Calculated properties

interstitial Cu in amorphous Na$_2$Si$_2$O$_5$, charge 0, mean over cells' lowest sites by r2SCAN (remark: this method missed its lab check; a learned potential made the glass; charge or spin leaves the guest in some cells) => shortest Cu–X distance (X = any atom) 1.90 Å
SiC (space group F-43m), interstitial Cu at the antiphase boundary on (110), after sliding sideways from the ideal structure, charge +1 by r2SCAN => d$_{NN}$(Cu), lowest-energy fault site 1.936 Å, nearest-neighbor distance of Cu far from the fault 1.966 Å
cubic germanium (space group Fd$\bar{3}$m, #227), Cu on an interstitial site at the Shockley partial with a 90° angle between Burgers vector and dislocation line, Burgers vector 1/6⟨112⟩, line along ⟨110⟩, glide plane (111), core structure: glide set, with the double-period reconstruction, one defect per 16.1 Å of line by r2SCAN => shortest interatomic distance from Cu in the bulk crystal (charge state +1) 2.45 Å, Löwdin partial charge of Cu in the bulk for the +1 charge state 0.83 e
Cu dissolved interstitially in amorphous silicon nitride SiN:H with 20% H, charge -1, mean over cells' lowest sites by r2SCAN (remark: this method missed its lab check; the glass is a bond-switching model; the guest binds to a flaw of the glass in some cells) => shortest Cu–X distance (X = any atom) 1.83 Å
added copper atom in sp²-hybridized amorphous BN, charge +1, mean over cells' lowest sites by r2SCAN (remark: this method missed its lab check; the glass is a bond-switching model; the guest binds to a flaw of the glass in some cells) => shortest Cu–X distance (X = any atom) 1.85 Å
extra Cu atom in phosphosilicate glass with one P to eight Si, charge -1, mean over cells' lowest sites by r2SCAN (remark: this method missed its lab check; the glass is a bond-switching model) => shortest Cu–X distance (X = any atom) 1.83 Å
interstitial Cu in amorphous MgSiO$_3$, charge 0, mean over cells' lowest sites by r2SCAN (remark: this method missed its lab check; a learned potential made the glass) => shortest Cu–X distance (X = any atom) 1.96 Å
cubic gallium arsenide (space group F$\bar{4}$3m, #216), Cu substituting for Ga at the Ga core of a 90° Shockley partial, Burgers vector 1/6⟨112⟩, line along ⟨110⟩, glide plane (111), core structure: glide set, with the double-period reconstruction, one defect per 16.0 Å of line by r2SCAN => shortest interatomic distance from Cu in the bulk crystal (charge state -2) 2.35 Å, Löwdin partial charge of Cu in the bulk for the -2 charge state 0.74 e
interstitial Cu in a bond-switching model of normal-density amorphous SiO$_2$, charge -1, mean over cells' lowest sites by r2SCAN (remark: this method missed its lab check; the glass is a bond-switching model) => shortest Cu–X distance (X = any atom) 1.90 Å
cubic silicon (space group Fd$\bar{3}$m, #227), Cu on an interstitial site at the Shockley partial with a 90° angle between Burgers vector and dislocation line, Burgers vector 1/6⟨112⟩, line along ⟨110⟩, glide plane (111), core structure: glide set, with the double-period reconstruction, one defect per 15.4 Å of line by r2SCAN => d$_{NN}$(Cu) at the dislocation core, q = +1 2.38 Å, Loewdin partial charge of the copper atom at the dislocation core, for overall defect charge +1 0.80 e, distance r from the core center, most stable site, charge state +1 1.5 Å, percentage excess in Voronoi volume, in the pristine core, at its preferred site in charge state +1 1.7 %
interstitial Cu in amorphous TiSi$_2$O$_6$, charge +2, mean over cells' lowest sites by r2SCAN (remark: this method missed its lab check; a learned potential made the glass) => shortest Cu–X distance (X = any atom) 1.81 Å
cubic aluminum (space group Fm$\bar{3}$m, #225), Cu_Al at the 1/2⟨110⟩ edge dislocation, Burgers vector 1/2⟨110⟩, line along ⟨112⟩, glide plane (111), one defect per 9.8 Å of line by PBEsol => Cu nearest-neighbour distance at the dislocation core 2.6 Å, Löwdin atomic charge of Cu at the dislocation core 0.82 e, distance of the lowest-energy site from the dislocation core centre 3.6 Å, excess Voronoi cell volume at its preferred segregation site in the solute-free core -2.0 %
RuAl (space group Pm-3m), Cu on Ru's site at the antiphase boundary on (110), with a shift of 1/2[1-11], after sliding sideways from the ideal structure by r2SCAN => nearest-neighbour distance of Cu at the site closest to the fault plane 2.591 Å, nearest-neighbor distance of Cu far from the fault 2.636 Å, V$_{rel}$ (far from the fault) -0.7 Å^3
an extra Cu atom in amorphous La2Si2O7, charge 0, mean over cells' lowest sites by r2SCAN (remark: this method missed its lab check; a learned potential made the glass; charge or spin leaves the guest in some cells) => shortest Cu–X distance (X = any atom) 1.95 Å
interstitial Cu in amorphous Y$_2$O$_3$, charge +1, mean over cells' lowest sites by r2SCAN (remark: this method missed its lab check; a learned potential made the glass) => shortest Cu–X distance (X = any atom) 1.81 Å
interstitial Cu in amorphous LaAlO$_3$, charge +1, mean over cells' lowest sites by r2SCAN (remark: this method missed its lab check; a learned potential made the glass) => shortest Cu–X distance (X = any atom) 1.83 Å
an extra Cu atom in silicon-rich hydrogenated amorphous silicon nitride (SiN:H) with 13% H, charge -1, mean over cells' lowest sites by r2SCAN (remark: this method missed its lab check; the glass is a bond-switching model; the guest binds to a flaw of the glass in some cells) => shortest Cu–X distance (X = any atom) 1.79 Å